First-principles data

WRh2Al (space group P4/mmm) was studied in HSE, where its calculated band gap equals 0.00 eV.

MgSnBi2 (space group I-42d) was studied in r²SCAN, where its calculated band gap equals 0.00 eV.

Within PBEsol+D3(BJ), indium phosphate (InPO4) (space group Cmmm) ([010], [100] shear strain component = +1.8%) is found to have a calculated band gap of 1.07 eV. As measured, unstrained InPO4 (orthorhombic, Cmcm) has a band gap of 4.5 eV.

InGa2As3 (space group Imm2) was studied in B1WC, where its calculated band gap equals 0.83 eV.